## Si–N bond cleavage in Si(NH2)3-NHSi(CH3)3 (a cluster model of SiCN) by F⁻ in aqueous solution, associative pathway, 3 additional explicit waters, etchant concentration 1 mol/L
LC-ωPBE-D3(BJ)/SMD//B3LYP-D4 results
remark: this method missed its lab check; the change with temperature is unreliable; ωB97M-V's Si-N barriers are far below those from measured etch rates
common logarithm of the transition-state theory (TST) rate per bond per second in 1 molar etchant at 80 °C: -2.0

## the aqueous cleavage of the Si-Si bond of SiH2(OH)-SiH2OH (a cluster model of silicon) by OH⁻, 3 further explicit waters, etchant at 1 mol/L, associative path
r²SCAN-D4/SMD//B3LYP-D4 results
remark: this method missed its lab check; the change with temperature is unreliable
common logarithm of the transition-state theory (TST) rate per bond per second in 1 molar etchant at 80 °C: 3.9

## reaction of F⁻ with the SiGe oxide cluster model GeF3-OSiH3 that breaks the Ge–O bond in aqueous solution, associative pathway, 3 additional explicit waters, etchant concentration 1 mol/L
r²SCAN-D4/SMD//B3LYP-D4 results
remark: this method missed its lab check; the change with temperature is unreliable
common logarithm of the transition-state theory (TST) rate per bond per second in 1 molar etchant at 80 °C: 5.8

## aqueous-phase reaction of two molecules of HF with the Si model cluster SiH(SiH3)2-SiH3 that breaks the Si–Si bond, microsolvated by 3 additional H2O, c(preassociated etchant) = 1 mol/L, associative path
DLPNO-CCSD(T)/CBS//B3LYP-D4 plus ωB97M-V/SMD solvation results
remark: this method missed its lab check; the change with temperature is unreliable
log10 of the per-bond transition state theory rate in s⁻¹ at 80 °C with 1 M preformed etchant complex: -10.5